{"compound": "tetragonal In2CuAgTe4", "space_group": "I-4, No. 82", "system": "at 4 GPa", "method": "PBEsol+D3", "calculated bandgap energy [eV]": 0.33}
{"compound": "Sn2Sc2S5", "space_group": "P-3m1", "method": "r²SCAN", "remark": "doubtful: it includes the strain energy of another functional's geometry", "formation enthalpy [eV per atom]": -1.33}
{"compound": "VMoP2", "space_group": "Pmm2", "system": "1 + 1 superlattice", "method": "GGA-PBEsol", "polycrystalline longitudinal sound velocity [km s⁻¹]": 7.845, "transverse acoustic velocity vT in polycrystalline form [km s⁻¹]": 4.617, "Debye temperature from elastic constants [K]": 639.4}
{"compound": "trigonal WVP2", "space_group": "P-3m1, No. 164", "method": "r²SCAN", "formation enthalpy [eV per atom]": -0.67}
{"compound": "rhombohedral InCd2SbO6", "space_group": "R3, No. 146", "method": "r²SCAN", "average volume per atom [Å³ per atom]": 12.5}
{"compound": "tetragonal Ir3Ru3MoTi", "space_group": "P4mm, No. 99", "method": "HSE06", "calculated bandgap energy [eV]": 0.00}
{"compound": "orthorhombic Al3P2As", "space_group": "C222, No. 21", "method": "LDA", "average volume per atom [Å³ per atom]": 20.8}
{"compound": "AgTeF6", "space_group": "Fm-3m", "system": "+1.6% biaxial strain in the (111) plane", "method": "r²SCAN", "unit-cell edge length a [Å]": 8.616, "mass density [g/cm3]": 3.633, "average nearest-neighbor distance [Å]": 2.029, "shortest F–neighbor distance in the first coordination shell [Å]": 1.988, "maximum distance from F to its first-shell neighbors [Å]": 1.988, "perpendicular strain ε⊥ along the (111) normal [%]": -2.798}
{"compound": "rhombohedral RhZnF6", "space_group": "R-3, No. 148", "system": "+1.6% biaxial strain in the (0001) plane", "method": "HISS", "calculated bandgap energy [eV]": 3.49}
{"compound": "trigonal AlScPAs", "space_group": "P3m1, No. 156", "method": "MACE-MPA-0 (machine-learned potential)", "formation enthalpy [eV per atom]": -0.66}
{"compound": "orthorhombic Pd2MgCa2", "space_group": "Immm, No. 71", "system": "+1.6% biaxial strain in the (001) plane", "method": "PET-OMAD-S (machine-learned potential)", "average volume per atom [Å³ per atom]": 22.5}
{"compound": "triclinic MoNbW8", "space_group": "P-1, No. 2", "method": "r2SCAN+SOC", "formation enthalpy [eV per atom]": -0.02}
{"compound": "MgTi2O4", "space_group": "Fd-3m", "method": "PET-OMat-S (machine-learned potential)", "lowest ω_opt(Γ) (< 0 if imaginary) [1/cm]": 162.0}
{"compound": "Cs2BaH4", "space_group": "I4/mmm", "method": "PET-MAD-S 1.6+D3(BJ) (machine-learned potential)", "stiffness matrix element C44 [GPa]": 6.99, "ν (Hill average)": 0.231, "polycrystalline longitudinal sound velocity [km s⁻¹]": 2.741, "transverse acoustic velocity vT in polycrystalline form [km s⁻¹]": 1.621, "Debye temperature from elastic constants [K]": 172.3}
{"compound": "tetragonal GaInNa2Se4", "space_group": "I-4, No. 82", "system": "at 0.5 GPa", "method": "PET-OMat-S (machine-learned potential)", "remark": "without LO-TO splitting", "top zone-centre optical mode [1/cm]": 237}
{"compound": "Ti4CN3", "space_group": "P2/m", "method": "HSE06", "calculated bandgap energy [eV]": 0.00}
{"compound": "orthorhombic Li4RbCsAs2", "space_group": "Pmm2, No. 25", "method": "rSCAN", "average volume per atom [Å³ per atom]": 26.3}
{"compound": "rhombohedral Hg2Mg3Te5", "space_group": "R3m, No. 160", "system": "at 2 GPa", "method": "r²SCAN", "average volume per atom [Å³ per atom]": 32.9}
{"compound": "VCo", "space_group": "Pm-3m", "method": "SCAN", "formation enthalpy [eV per atom]": -0.22}
{"compound": "tetragonal Al4Ir6VTa", "space_group": "I4/mmm, No. 139", "system": "+2.4% uniaxial strain along [001], other dimensions held", "method": "GGA-PBEsol", "density of states within about 0.4 eV of the Fermi energy [states/eV per atom]": 0.389, "strain energy [meV atom⁻¹]": 9.028, "uniaxial stress (+ tensile, − compressive) [GPa]": 8.565}
{"compound": "monoclinic AuKRbP", "space_group": "P21/m, No. 11", "method": "HSE06", "calculated bandgap energy [eV]": 1.48}
{"compound": "orthorhombic ZrHfO4", "space_group": "Cmmm, No. 65", "system": "at 12 GPa", "method": "r²SCAN", "average volume per atom [Å³ per atom]": 12.0}
{"compound": "ScInS3", "space_group": "P21/m", "method": "r2SCAN+D3(BJ)+SOC", "formation enthalpy [eV per atom]": -1.54}
{"compound": "monoclinic Bi2S2Te", "space_group": "C2/m, No. 12", "method": "r2SCAN0+SOC", "calculated bandgap energy [eV]": 1.29}